gaseous PhNHMe⁺, doublet, cation of: N-methylaniline
functional: ωB97X-D3(BJ)
Hirshfeld charge on the CH3 group: 0.24 e
Hirshfeld charge on the NH group: 0.18 e
Hirshfeld charge on the C atom that bears no H: 0.10 e
least positive Hirshfeld charge on one CH group: 0.08 e
most positive Hirshfeld charge on one CH group: 0.14 e
Hirshfeld spin population on the CH3 group: 0.05

gaseous nPrNH2⁺, doublet, cation of: propylamine
functional: ωB97X-D3(BJ)
Hirshfeld charge on the CH3 group: 0.12 e
least positive Hirshfeld charge on one CH2 group: 0.12 e
most positive Hirshfeld charge on one CH2 group: 0.24 e
Hirshfeld charge on the NH2 group: 0.52 e
Hirshfeld spin population on the CH3 group: 0.04
lowest Hirshfeld spin population on one CH2 group: 0.13

gaseous AcOH, name: acetic acid
functional: ωB97X-D3(BJ)
Hirshfeld charge on the CH3 group: 0.09 e
Hirshfeld charge on the C atom that bears no H: 0.19 e
Hirshfeld charge on the OH group: 0.01 e
Hirshfeld charge on the O atom that bears no H: -0.29 e